Calculated properties

Calculations on monoclinic C8H12 (No. 15) with r²SCAN+D3(BJ) (remark: doubtful) yield a direction-averaged hole mass mh (harmonic mean) of 4.719 m_e.
Calculations on cubic UAgCu4 (No. 216) with DFT-r2SCAN (remark: not the ground state; doubtful) yield an E_form of 0.04 eV/atom.
With PET-OMat-S (machine-learned potential), we obtain for PtGe7SeTe7 (Cm) a lowest optical-branch frequency at the BZ center (negative for an imaginary mode) of 29.68 cm⁻¹.
With DD-PBE0, we obtain for monoclinic ordered KBr0.8I0.2 (No. 12) a calculated minimum direct band gap of 6.553 eV.
With DFT-r2SCAN, we obtain for RuAgCo2Al4 (I4/mmm) a compression modulus of 180 GPa.
With mBJ, we obtain for monoclinic cobalt(II) niobate (CoNb2O6) (No. 12) a magnetization M of 0.33 μB per atom.
With PET-MAD-S 1.6 (machine-learned potential), we obtain for trigonal In4NPAs2 (No. 156) a lowest optical-branch frequency at the BZ center (negative for an imaginary mode) of 36.68 cm⁻¹.
Calculations on trigonal Mg2BeCd3Se6 (No. 156) with DFT-r2SCAN yield a compression modulus of 54 GPa.
With DFT-HSE06, we obtain for Ag3POS3 (Cm) (on the lattice of Ag3POSe3) a calculated minimum direct band gap of 2.880 eV.
Calculations on monoclinic ordered Mg0.5Hg0.25Zn0.25Te (No. 6) with DFT-r2SCAN yield a direction-averaged hole mass mh (harmonic mean) of 0.218 m_e.
With DFT-r2SCAN, we obtain for rhombohedral Hf2GaC (No. 160) (at a pressure of 8 GPa) an average vF of 6.310 10⁵ m/s.
With rev-vdW-DF2, we obtain for CuAs2O6 (P-1) a largest local magnetic moment (spin contribution) of 0.567 μ_B.